Computed values

Compound  Symmetry  System  observed  Method  Remark  Result
Mn-Co-Al-In compound Mn2Co2Al3In  Fmmm, orthorhombic  -  -  PBEsol  -  density of states within about 0.4 eV of the Fermi level 0.813 states/eV per atom; spin polarisation near the Fermi level -40.70 %; largest spin moment on one atom 1.908 μB
IrPtNi2Si4  Pm  Pd substituting for Ni (site 2 of 2), under -1% of biaxial strain in the (100) plane (on the ordered crystal's own axes), 25% Pd  -  PBE  -  density of states within about 0.4 eV of the Fermi level 0.275 states/eV per atom
Pb3C2Ge  P3m1, trigonal  -  -  PBE  -  density of states within about 0.4 eV of the Fermi level 0.258 states/eV per atom
Ru-Cu-Al compound RuCuAl4  R-3m, rhombohedral  Zn_Al (10-fold site), 25% Zn  -  r2SCAN  -  density of states within about 0.4 eV of the Fermi level 0.419 states/eV per atom
Ca6SiGeN2  Fm-3m  -  -  LAK  -  density of states within about 0.4 eV of the Fermi level 0.654 states/eV per atom; energy of mixing from Ca3GeN and Ca3SiN in the Pm-3m structure 0.193 meV/atom
LaNi2SnSi (lanthanum nickel tin silicide)  I4mm, tetragonal  -  -  PBE  -  density of states within about 0.4 eV of the Fermi level 0.755 states/eV per atom
Ti4AlC2As  P-6m2, hexagonal  Al_As^0, 32-atom cell  -  r2SCAN  -  density of states within about 0.4 eV of the Fermi level 0.421 states/eV per atom
Al  -  -  shear modulus 25 GPa, Young's modulus 72 GPa (fcc, 293 K), C11 108.2 GPa (fcc), C12 62 GPa (fcc), C44 28 GPa (single crystal, 300 K)  PBE  -  density of states within about 0.4 eV of the Fermi level 0.412 states/eV per atom; shear modulus (Hill average) 26.67 GPa; Young's modulus (Hill average) 71.75 GPa; elastic constant C11 105.6 GPa; elastic constant C12 63.26 GPa; elastic constant C44 31.11 GPa
WVS2Se2  P3m1, trigonal  Vac_Se^0 (next to 3 W), 24-atom cell  -  PBE+D3(BJ)  -  density of states within about 0.4 eV of the Fermi level 0.328 states/eV per atom; spin polarisation near the Fermi level -22.80 %; net spin moment of the cell 3.213 μB; largest spin moment on one atom 0.763 μB
Ga3Ge2 (gallium germanide)  R-3m, rhombohedral  -  -  PBE  -  density of states within about 0.4 eV of the Fermi level 0.437 states/eV per atom
ScS (scandium sulfide)  R-3m, rhombohedral  Ti_Sc, under +3% of biaxial strain in the (111) plane, 12.5% Ti  -  PBE  -  density of states within about 0.4 eV of the Fermi level 0.548 states/eV per atom
1T-TiS2  P-3m1, trigonal  V_S^0, 27-atom cell  -  optB88-vdW  doubtful  density of states within about 0.4 eV of the Fermi level 0.363 states/eV per atom
WNbS2Se2  P3m1, trigonal  Bi_Se (next to 3 Nb), 25% Bi  -  PBE+D3(BJ)  -  density of states within about 0.4 eV of the Fermi level 0.314 states/eV per atom
Ir-Co-Ni-Al compound IrCoNiAl3  P4mm, tetragonal  -  -  PBE  -  density of states within about 0.4 eV of the Fermi level 0.400 states/eV per atom; spin polarisation near the Fermi level 10.12 %; largest spin moment on one atom 0.478 μB
BaTa3O6  Cm  neutral Ta interstitial, 30-atom cell  -  PBEsol  -  density of states within about 0.4 eV of the Fermi level 0.311 states/eV per atom
W3GeSi5  Fmm2, orthorhombic  Zr_W (next to 1 Ge and 9 Si), 1 in 9  -  r2SCAN+SOC  -  density of states within about 0.4 eV of the Fermi level 0.194 states/eV per atom
HfRu2IrO8  P2/m  N substituting for O (next to 2 Ir and 1 Ru), 12.5% N  -  rev-vdW-DF2  -  density of states within about 0.4 eV of the Fermi level 0.551 states/eV per atom
Au2PbP2 (gold lead phosphide)  Cmcm, orthorhombic  Al_Pb, 25% Al  -  PBE  -  density of states within about 0.4 eV of the Fermi level 0.337 states/eV per atom
rocksalt HfN  -  S_N, 3.7% S  -  PBE  -  density of states within about 0.4 eV of the Fermi level 0.306 states/eV per atom
WN (tungsten nitride)  P6_3mc, hexagonal  C_N, 1 in 18  -  PBEsol  -  density of states within about 0.4 eV of the Fermi level 0.644 states/eV per atom
NbWTe4 (niobium tungsten telluride)  P-6m2, hexagonal  Nb_W^0, 24-atom cell  -  rev-vdW-DF2  doubtful  density of states within about 0.4 eV of the Fermi level 0.612 states/eV per atom
Zr2TaC2N  I4/mmm, tetragonal  -  -  r2SCAN  -  density of states within about 0.4 eV of the Fermi level 0.273 states/eV per atom
Ta2AgCu3  P3m1  neutral Ag-on-Ta antisite (next to 6 Cu and 6 Ta), 24-atom cell  -  r2SCAN  -  density of states within about 0.4 eV of the Fermi level 0.528 states/eV per atom
Ir-Pd compound IrPd  P4/mmm, tetragonal  -  -  PBE  -  density of states within about 0.4 eV of the Fermi level 1.383 states/eV per atom; Drude plasma energy (mean over directions) 7.433 eV; Drude plasma energy (in the basal plane) 7.517 eV; Drude plasma energy (along c) 7.261 eV; resistivity times mean free path, ρλ (mean over directions) 5.008 10⁻¹⁶ Ω m²; resistivity times mean free path, ρλ (in the basal plane) 5.065 10⁻¹⁶ Ω m²
ordered Hf0.5Zr0.5As2  Pmn2_1, orthorhombic  V_As^0 (next to 2 As, 2 Hf and 3 Zr), 24-atom cell  -  PBEsol  -  density of states within about 0.4 eV of the Fermi level 0.301 states/eV per atom
Hf3W3C5  Cm  neutral W-on-Hf antisite (site 2 of 2), 33-atom cell  -  PBE  -  density of states within about 0.4 eV of the Fermi level 0.362 states/eV per atom
Hf2ZrC2N  P3m1, trigonal  under +2.4% of biaxial strain in the (0001) plane  -  WC  -  density of states within about 0.4 eV of the Fermi level 0.185 states/eV per atom
SnSi2Ge3  P3m1, trigonal  -  -  r2SCAN+rVV10  -  density of states within about 0.4 eV of the Fermi level 0.058 states/eV per atom
TaMoN2  Pmm2  neutral Ta-on-Mo antisite, 32-atom cell  -  revTPSS  -  density of states within about 0.4 eV of the Fermi level 0.372 states/eV per atom
orthorhombic OsB2  -  -  -  WC  -  density of states within about 0.4 eV of the Fermi level 0.223 states/eV per atom
Bi2TaNb3Ge4Sb2  I4mm, tetragonal  -  -  r2SCAN  -  density of states within about 0.4 eV of the Fermi level 0.263 states/eV per atom
Re-Ru compound ReRu3  P6_3/mmc, hexagonal  Mo_Re, 1 in 6  -  r2SCAN+rVV10  -  density of states within about 0.4 eV of the Fermi level 0.701 states/eV per atom